Simulation summary

## trigonal NaNi(SO4)2 (space group P-3, #147)
r²SCAN+U results
nearest neighbours (S–O): 1.45 Å
nearest neighbours (Ni–O): 1.98 Å
nearest neighbours (Na–O): 2.77 Å

## tetragonal MoNi2Zn (space group P4/mmm, #123)
r²SCAN results
nearest neighbours (Ni–Zn): 2.50 Å
nearest neighbours (Mo–Ni): 2.63 Å

## orthorhombic ScZr3 (space group Imm2, #44)
r²SCAN results
nearest neighbours (Sc–Zr): 3.17 Å
nearest neighbours (Zr–Zr): 3.17 Å

## triclinic Y4CoAu (space group P-1, #2)
r²SCAN results
nearest neighbours (Y–Co): 2.77 Å
nearest neighbours (Y–Au): 2.96 Å

## RbCdVCl6 (space group C2)
r²SCAN+U+rVV10 results
nearest neighbours (V–Cl): 2.39 Å
nearest neighbours (Cd–Cl): 2.61 Å
nearest neighbours (Rb–Cl): 3.23 Å

## tetragonal NaBaSeF (space group P4/nmm, #129)
r²SCAN+rVV10 results
nearest neighbours (Ba–F): 2.64 Å
nearest neighbours (Na–Se): 2.86 Å

## orthorhombic Cs2Te5 (space group Cmcm, #63)
r²SCAN+rVV10 results
nearest neighbours (Te–Te): 2.77 Å
nearest neighbours (Cs–Te): 3.86 Å

## orthorhombic Ba3Sn5 (space group Cmcm, #63)
r²SCAN results
nearest neighbours (Sn–Sn): 3.00 Å
nearest neighbours (Ba–Sn): 3.52 Å